{"formula": "tetragonal CsCdSb", "sg": "No. 129", "xc": "PET-MAD-S 1.6 (machine-learned potential)", "formation energy [eV atom⁻¹]": -0.54}
{"formula": "tetragonal TaIrPtNi", "sg": "No. 119", "xc": "BEEF-vdW", "remark": "without LO-TO splitting", "maximum zone-center phonon frequency (no LO-TO splitting) [1/cm]": 202}
{"formula": "cubic Ba₂GaBiO₆", "sg": "No. 225", "xc": "DFT (PBEsol)", "formation energy [eV atom⁻¹]": -2.07}
{"formula": "Cs2AgRhCl6", "sg": "P-3m1", "case": "-1% biaxial strain in the (10-10) plane", "xc": "DD-RSH-CAM+SOC", "theoretical band gap E_g [eV]": 5.02}